Q: What does PBEsol give for zirconium chromium aluminum carbide (ZrCrAlC) (space group P-6m2, no. 187)?
A: The lowest Γ-point phonon frequency excluding acoustic modes (imaginary reported as negative) is 74.59 cm⁻¹.

Task: estimate the MACE-MPA-0 (machine-learned potential) result for Sr2InSn (space group P21/m).
Answer: lowest Γ-point phonon frequency excluding acoustic modes (imaginary reported as negative) 44.71 cm⁻¹

Task: estimate the r2SCAN result for Co5Ga4Ge (space group P4/mmm) (remark: doubtful).
Answer: lowest Γ-point phonon frequency excluding acoustic modes (imaginary reported as negative) 60.19 cm⁻¹

Task: estimate the MACE-MPA-0 (machine-learned potential) result for gold silver sulfide (AuAg2S2) (space group I4/mmm, no. 139).
Answer: lowest Γ-point phonon frequency excluding acoustic modes (imaginary reported as negative) 15.14 cm⁻¹

Task: estimate the PET-OMAD-S+D3(BJ) (machine-learned potential) result for Cd2ZnS2Te (space group P3m1).
Answer: lowest Γ-point phonon frequency excluding acoustic modes (imaginary reported as negative) 23.24 cm⁻¹

Task: estimate the EAM (force field) result for Ta3Mo4 intermetallic (space group R-3m, no. 166).
Answer: lowest Γ-point phonon frequency excluding acoustic modes (imaginary reported as negative) 111.3 cm⁻¹

Q: What does PBEsol give for Pt4Cu3 intermetallic (space group I4/mmm, no. 139)?
A: The lowest Γ-point phonon frequency excluding acoustic modes (imaginary reported as negative) is 54.13 cm⁻¹.

Q: What does PBEsol give for SrMgAl4 intermetallic (space group P6/mmm, no. 191)?
A: The lowest Γ-point phonon frequency excluding acoustic modes (imaginary reported as negative) is 104.3 cm⁻¹.

Task: estimate the PBEsol result for Al3 As2 P1 (space group Cmc21, no. 36).
Answer: lowest Γ-point phonon frequency excluding acoustic modes (imaginary reported as negative) 73.85 cm⁻¹

Task: estimate the PBEsol result for IrNi3 (space group P4/mmm).
Answer: lowest Γ-point phonon frequency excluding acoustic modes (imaginary reported as negative) 129.9 cm⁻¹

Q: What does SevenNet-0 (machine-learned potential) give for Ta5Nb4Pd intermetallic (space group P4/mmm, no. 123)?
A: The lowest Γ-point phonon frequency excluding acoustic modes (imaginary reported as negative) is 27.40 cm⁻¹.

Task: estimate the PET-OMat-S (machine-learned potential) result for Zr2InAl (space group Pmmm).
Answer: lowest Γ-point phonon frequency excluding acoustic modes (imaginary reported as negative) 92.54 cm⁻¹

Q: What does PBEsol give for V2Al3 (space group P4132)?
A: The lowest Γ-point phonon frequency excluding acoustic modes (imaginary reported as negative) is 113.6 cm⁻¹.

Task: estimate the EAM (force field) result for Pt4AgCu5 intermetallic (space group P4/mmm, no. 123).
Answer: lowest Γ-point phonon frequency excluding acoustic modes (imaginary reported as negative) 36.93 cm⁻¹

Task: estimate the rVV10 result for Se1 Te3 W2 (space group P2/m, no. 10).
Answer: lowest Γ-point phonon frequency excluding acoustic modes (imaginary reported as negative) 19.53 cm⁻¹

Task: estimate the PBEsol result for Sc3PtGa2Al3 intermetallic (space group P-62m, no. 189).
Answer: lowest Γ-point phonon frequency excluding acoustic modes (imaginary reported as negative) 115.8 cm⁻¹